Computed values

V_O with added N near the a-HfO₂/a-SiO₂ interface, 5.5 Å into the amorphous HfO2 from interface 1
functional: r2SCAN
remark: one site in one model; a lower structure may be missing; includes a wider rearrangement of the stack; not checked against measurements
N binding energy at fixed charge state q = +2 (free-atom reference, positive = bound): 2.03 eV

V_O with added N near the a-SiO₂/a-InGaZnO₄ interface, 3.3 Å into the amorphous InGaZnO4 from interface 1
functional: HISS
remark: one site in one model; includes a wider rearrangement of the stack; a lower structure may be missing; the passivant doesn't stay bonded at the defect; an unsure charge correction; not checked against measurements
E_bind of N (isolated-atom reference, positive = stable against loss of the atom), EF at the amorphous InGaZnO₄ VBM: 11.27 eV
E_bind of N (isolated-atom reference, positive = stable against loss of the atom), EF at mid-gap of amorphous InGaZnO₄: 5.94 eV